Task: estimate the BLYP result for Si2CGe (C2/m) (remark: doubtful: a label or description may not fit the structure that was computed).
Answer: volume 18.4 Å³/atom

Task: estimate the MACE-MPA-0 (machine-learned potential) result for the Mn-Co-Pd-Pt compound MnCo2Pd4Pt (#42).
Answer: volume 14.5 Å³/atom

Q: What does r2SCAN give for the Au-Cu-Sn compound Au4CuSn4 (#121)?
A: The volume is 22.0 Å³/atom.

Q: What does PET-OMAD-S (machine-learned potential) give for Cd6SSe2Te3 (#6)?
A: The volume is 30.4 Å³/atom.